{"formula": "O-site F in amorphous In-Zn mixed oxide ([In]:[Zn] = 1:5)", "case": "O site, first-shell Zn at 1.96, 1.99, 2.01 and 2.09 Å in the undefected cell", "xc": "DFT-r2SCAN", "remark": "a learned potential made the glass; not checked against measurements; one site in one model; includes a lasting rearrangement of the glass", "energy of reaction of ½F2 with the oxygen vacancy of charge 0 to give a filled site of charge +1 (Fermi level at the bottom of the conduction band, negative if energetically favourable) [eV]": -5.59, "energy of reaction of ½F2 with the oxygen vacancy of charge +2 to give a filled site of charge +1 (Fermi level at the bottom of the conduction band, negative if energetically favourable) [eV]": -4.67}
{"formula": "tantalum boride TaB2", "sg": "P6/mmm", "case": "interstitial O diffusion, highest saddle point for diffusion in the (001) plane, O coordinated by 2 B", "xc": "DFT-r2SCAN", "remark": "the real crystal is probably full of vacancies, unlike this ideal one", "nearest O–B separation [Å]": 1.43, "distance from O to the nearest ideal B lattice site [Å]": 1.07, "jump length of O [Å]": 1.00}
{"formula": "dehydrated a-SiO2 surface carrying free OH groups (1.4 per nm²) alongside strained, exposed Si atoms", "case": "Ru atom (bonded to H and 10 C) of intact adsorbed (benzene)(1,3-cyclohexadiene)ruthenium, adsorbed at a surface density of 0.69 × 10¹⁴ per cm²", "xc": "HSE06 ΔSCF on r2SCAN+rVV10 geometries", "remark": "its lab check passed, but had no case like this; one small patch, and a learned potential made the glass; the surface is metastable, as it has a lower form; its calibration, in a metal, may not carry over; less sure for a transition metal in a compound", "E_B(Ru 3d5/2) (adsorbate-free surface E_vac = 0, calibrated to one experimental line) [eV]": 287.89}
{"formula": "gas-phase ligand exchange between MoO2F2 and BCl3 to form MoO2ClF and BCl2F", "xc": "PW6B95-D3(BJ)//ωB97X-D3(BJ)", "remark": "not checked against measurements", "activation enthalpy at 298 K relative to the separated reactants on the singlet surface [kJ/mol]": 12.8}
{"formula": "zincblende ZnS", "case": "Ag–H defect pair (Ag_Zn–H_i), lowest-energy structure taken separately for each charge", "xc": "DFT-r2SCAN", "remark": "not checked against measurements", "algebraically smallest eigenvalue of P_ij, the elastic dipole tensor, in the +1 charge state with E_F at the valence-band edge (positive if the crystal expands) [eV]": 5.1, "middle eigenvalue of the elastic dipole tensor, charge state +1, E_F at the valence band maximum (positive for lattice expansion) [eV]": 9.3, "most positive principal value of the elastic dipole tensor for charge state +1, Fermi level pinned at the VBM (positive for an expansive defect) [eV]": 10.3}
{"formula": "4H-SiC (11-20), clean", "case": "O atom (in C2H5O; bonded to C, and to Si of the surface) of reacted EtOH (split into C2H5O (on Si) and H (on C)), adsorbed at a surface density of 0.93 × 10¹⁴ per cm²", "xc": "PBEsol ΔSCF on r2SCAN+rVV10 geometries", "remark": "other products may be lower", "E_B(O 1s) (adsorbate-free surface E_vac = 0, calibrated to one experimental line) [eV]": 536.63}
{"formula": "amorphous Ga-Zn oxide (Ga:Zn = 5:1)", "case": "O atom (neighbours Ga at 1.87 Å (which has 4 O), Ga at 1.88 Å (4 O), Zn at 1.93 Å (4 O); 2.53 Å from the defect) at an O vacancy (charge 0; the missing O was bonded to 2 Ga and 1 Zn; nearest metals Ga at 1.6 Å, Ga at 1.6 Å, Zn at 2.3 Å, Ga at 2.9 Å and Ga at 3.2 Å), 1 eV broadening, energy scale calibrated to ZnO's measured peak", "xc": "r2SCAN with a full core hole", "remark": "not checked against measurements; a learned potential made the glass", "O K-edge absorption cross section at the 1st of 3 peaks [Mb]": 1.26, "maximum cross-section σ_max of O K-edge absorption peak 2 of 3 [Mb]": 0.95, "absolute height of the 3rd of 3 oxygen K-edge absorption peaks [Mb]": 0.41}
{"formula": "formation of [MoO3(HPO4)]²⁻ from [MoO4]²⁻ and H3PO4 in aqueous solution with release of H2O", "case": "ligand, in any protonation state: phosphate", "xc": "ωB97M-V/C-PCM//B3LYP-D4 with no outer waters", "remark": "not checked against measurements, and ωB97M-V/SMD's mean absolute error on binding constants is 9.3 log units", "log_10 K (25 °C)": 11.5}
{"formula": "S substituting for Al at the coincidence interface of Al-terminated θ-CuAl2(001) with Ta-terminated WC-type TaN(0001)", "case": "one solute atom per 1.08 nm², matched at 3:15 surface cells, rotated by 15°, TaN strained by 0.1% and -3.7%", "xc": "DFT-r2SCAN", "remark": "this method missed its lab check; an idealized interface, with no sites tried inside the TaN; the host has moments that may be an artifact; the conductor would break within itself first; the fracture surfaces are metastable", "Rice-Wang change in work of separation per solute atom, solute on the CuAl2 fracture surface (negative if embrittling) [eV]": -2.13, "change in Griffith work of interfacial separation due to the solute, per unit area, solute on the CuAl2 free surface after cleavage [J m⁻²]": -0.32}
{"formula": "Ge:V (Fd-3m, [V] = 3.4×10²⁰ cm⁻³, 0.781% of Ge sites)", "case": "neutral dopants arranged periodically, fixed undoped r2SCAN cell, without spin-orbit interaction, E_c evaluated at L", "xc": "LAK on r2SCAN geometries", "remark": "not checked against measurements", "number of delocalised holes introduced per dopant": 1}
{"formula": "a-InGaZnO (In:Ga:Zn = 1:4:1)", "case": "O atom (bonded to 2 In and 1 Ga at 1.86 to 2.10 Å), melt-quench model no. 8, without defects", "xc": "HSE06 on r2SCAN geometries", "remark": "such values missed their lab check; a learned potential made the glass", "¹⁷O quadrupole coupling C_Q (eQV_zz/h) [MHz]": 6.81}
{"formula": "W adatom on WSi2(110) (C11b, Si/W-terminated)", "case": "bulk-terminated surface", "xc": "r2SCAN + transition-state theory with r2SCAN vibrations", "remark": "this method missed its lab check on pure metals' adatoms; its lowest form is W on Si's site plus Si adatom; uses lower magnetic states in which it wasn't relaxed; this ideal face wouldn't be stable in equilibrium", "log10 D of the defect itself, not weighted by its concentration, in cm²/s at 300 °C along [-110]": -23.2}
{"formula": "an As vacancy with added F near the interface of Al2O3 on cation-terminated In0.5Ga0.5As(001)", "case": "7.9 Å into the In0.5Ga0.5As from interface 1, the upper cation-terminated (001) face of In0.5Ga0.5As against Al2O3", "xc": "DFT-HSE06", "remark": "one site in one model; shallow levels aren't counted", "preferred charge state in the p-type limit (Fermi level at the In0.5Ga0.5As VBM) [e]": 2, "most stable defect charge when the Fermi energy is at the bottom of the In0.5Ga0.5As conduction band [e]": 0.00}
{"formula": "amorphous indium gallium oxide with an atomic In:Ga ratio of 1:1", "case": "O atom (bonded to 1 In and 2 Ga at 1.87 to 2.16 Å), melt-quench model no. 5, without defects", "xc": "DFT-r2SCAN", "remark": "such values missed their lab check; a learned potential made the glass", "¹⁷O quadrupole coupling C_Q (eQV_zz/h) [MHz]": 5.70, "EFG asymmetry parameter η": 0.26}
{"formula": "rock salt Al0.75Sc0.25N with Hf on 4.17% of the cation sites and C on 4.17% of the anion sites", "case": "stress-free, one quasi-random Al34Sc12Hf2C2N46 cell", "xc": "DFT-r2SCAN", "remark": "the same calculation in r2SCAN+rVV10 missed its lab check", "E − E_wz [meV per formula unit]": 201.6}
{"formula": "half-OH, half-H terminated Ge(100)-(2×1) surface (one of each per dimer, every OH on the same side of the row) with Cl in place of 1.6 OH per nm²", "case": "lateral cell area of 1.28 nm²", "xc": "r2SCAN+rVV10", "remark": "this method missed its lab check on level shifts", "energy of the highest occupied electronic state in the slab's upper half, with the vacuum level at zero [eV]": -5.63, "lowest unoccupied eigenvalue of the upper half of the slab, aligned to the vacuum level [eV]": -4.25}
{"formula": "Si-I", "case": "Sn–Te defect pair (Sn_Si–Te_Si), N↑ − N↓ equivalent to 0 μB at q = +2 and 1 μB at q = +1", "xc": "DFT-HSE06", "remark": "such energies were too low in their lab check", "vertical emission energy for recombination of a conduction band electron with the defect in charge state +2 [eV]": 0.34, "E_abs for electron photoemission to the conduction band from q = +1 (vertical) [eV]": 0.40, "photon energy of vertical emission on hole capture at charge +1, if radiative [eV]": 0.73, "Franck-Condon photoionization energy for hole release from charge +2 [eV]": 0.80}
{"formula": "nickel silicide NiSi", "sg": "Pnma", "case": "gallium atoms randomly occupying silicon lattice sites, 3.1 defects per 100 lattice sites, i.e. 6% of the Si sublattice, static lattice, directionally averaged", "xc": "LDA + Kubo-Greenwood on PBEsol geometries", "remark": "the extrapolation to zero broadening is over 20% unsure; may be somewhat high, as the method gives the perfect crystal a resistivity too", "residual electrical resistivity [μΩ-cm]": 4.3, "ratio of residual resistivity ρ_0 to defect content [μΩ cm per % of sites]": 1.4}
{"formula": "H3O⁺-assisted hydrolysis of the Sn–N bond of SnF3-NHSn(OH)3 (a model cluster for the oxidized tin nitride surface) in water", "case": "hydrolysis reaction, 3 additional explicit waters, etchant concentration 1 mol/L", "xc": "PBE0-D3(BJ)/SMD//B3LYP-D4", "remark": "this method missed its lab check; includes the metal's uptake of water; the metal may hold too few waters; forms with a further bridge, which can be much lower, were left out", "free energy of the pre-reaction complex with respect to the isolated reactants at 25 °C [kJ/mol]": -157.0, "ΔG_TS (relative to separated reactants, Sn-N breaking, H transfer, T = 25 °C) [kJ/mol]": -68.2, "relative Gibbs energy of the post-reaction complex (25 °C, separated reactants as zero) [kJ/mol]": -170.2}
{"formula": "gas-phase abstraction Ir(EtCp)(CO)2 + NH2 → Ir(cyclo[C(CH2CH2)CHCHCHCH])(CO)2 + NH3", "xc": "transition-state theory with Eckart tunneling on ωB97M-V//ωB97X-D3(BJ)", "remark": "not checked against measurements", "log10 of the per-collision reaction probability at 100 °C in the high-pressure limit": -8.2, "log10 of the per-collision reaction probability at 200 °C in the high-pressure limit": -7.6, "log10 of the per-collision reaction probability at 300 °C in the high-pressure limit": -7.1, "log10 of the per-collision reaction probability at 400 °C in the high-pressure limit": -6.8}
{"formula": "polar Pca2₁ Hf0.25Zr0.75O2 containing La on 6.25% of cation sites together with compensating O-site vacancies on 1.56% of O sites", "case": "no applied stress, one quasirandom Zr23Hf7La2O63 supercell, single-domain homogeneous reversal by way of the T phase (P4_2/nmc)", "xc": "DFT-PBEsol", "remark": "not checked against measurements", "energy barrier to polarisation reversal, ΔE_b [meV per formula unit]": 48.6, "ΔE between final and initial polarization states, E_final − E_initial, with dopants kept on their original sites [meV per formula unit]": 36.9, "P_s = ΔP/2 along the c axis [μC/cm²]": 47.3}
{"formula": "wurtzite AlN", "case": "Y–Zn defect pair (Y_Al–Zn_Al), lowest-energy structure taken separately for each charge", "xc": "DFT-HSE06", "remark": "its two charges lie on unlike sites or axes; not checked against measurements", "(+1/0) charge transition level above the VBM at -1.5% hydrostatic volume change [eV]": 0.180, "(+1/0) charge transition level above the VBM at +1.5% hydrostatic volume change [eV]": 0.206, "thermodynamic transition level ε(+1/0) relative to the valence band maximum under -2% biaxial strain in the (001) plane [eV]": 0.388, "CTL (+1/0) from the valence band edge at -1% strain, [100] uniaxial loading, most favourable orientation [eV]": 0.265, "CTL (+1/0) from the valence band edge at +1% strain, [100] uniaxial loading, most favourable orientation [eV]": 0.177}
{"formula": "beta-Si3N4", "sg": "P6_3/m", "case": "Si–H defect pair (Si_N–H_i), N site surrounded by 3 Si atoms averaging 1.74 Å away, m_tot(q = +1) = 1 μB, m_tot(q = 0) = 0 μB", "xc": "HISS", "remark": "one charge is never the lowest (negative U); this method missed its lab check", "(+/0) level relative to the valence band maximum [eV]": 1.73, "(+/0) level's depth below the conduction band minimum [eV]": 4.89}
{"formula": "hydroxylated monoclinic HfO2(-111), with 2.3 terminal OH and 2.3 bridging OH per nm²", "case": "C atom (in C5HF6O2; bonded to 3 F and C; one of 2 alike) of reacted hexafluoroacetylacetone (enol) (split into C5HF6O2 (on Hf) and H (on O)), coverage 0.76 per nm²", "xc": "PBEsol ΔSCF on r2SCAN+rVV10 geometries", "remark": "not checked against measurements; other products may be lower", "C 1s core-level shift relative to C bonded to 3 F and C in gas-phase Hhfac, averaged over 2 such atoms [eV]": -1.42}